Simulation summary

NbW4Mo5 (space group P4/mmm) by DFT (PBEsol) => electronic DOS in a window of about ±0.4 eV centered on the Fermi energy 0.529 states/eV per atom
Ta2AlO6 (space group P42/mnm) by DFT (PBEsol) => V/N 10.7 Å³/atom
platinum digermanide(110) surface (space group Fm-3m), 10.6 Å slab by DFT (PBEsol) => surface formation energy 0.88 J m⁻²
Sc2Sn3Bi (space group I41/amd) by hybrid DFT (HSE06) => electronic DOS in a window of about ±0.4 eV centered on the Fermi energy 0.386 states/eV per atom